1. α-Al2O3, Al-site Au (Au_Al), charge -1, spin 1/2, about C1 symmetry, nucleus: Al with 6 O at 1.84 to 2.01 Å, 2.86 Å from the atom with the most spin: HSE e²qQ/h of ²⁷Al 1.82 MHz, EFG asymmetry parameter η 0.83, N↑ − N↓ in the atom's Voronoi cell -0.002 electrons, local s-channel spin population (PAW-sphere projection) -0.001 electrons, site-projected net spin of p character (PAW sphere) -0.001 electrons, N_d↑ − N_d↓ in the atom's PAW sphere -0.001 electrons